Computed values

crystal; space group; case; method; remark; top zone-centre optical mode [cm⁻¹]
AlB2-type CrB2; P6/mmm; +2.25% biaxial strain in the (11-20) plane; SOGGA; without LO-TO splitting; 951
cadmium metatantalate (CdTa2O6); C2/m, #12; -; r2SCAN; without LO-TO splitting; 854
LiSrP; P-6m2; +1.2% biaxial strain in the (11-20) plane; LDA; without LO-TO splitting; 446
Al1 Cu4 In1 Sc6; I4/mmm, #139; -; r2SCAN; without LO-TO splitting; 276
CsTlIn2I4; P2/m; -0.5% uniaxial strain along [010]; PBEsol; without LO-TO splitting; 82
Cr1 Ir1 Ta2; P4/mmm, #123; (001)-plane biaxial strain: -1.2%; PBEsol; without LO-TO splitting; 275
Ga1 In2 N5 Y2; R-3m, #166; lattice parameters set to Sc2In2GaN5 values; PBEsol; without LO-TO splitting; 662
Cd2 In2 S8 Zn3; F222, #22; (001)-plane biaxial strain: -3.6%; r2SCAN; without LO-TO splitting; 345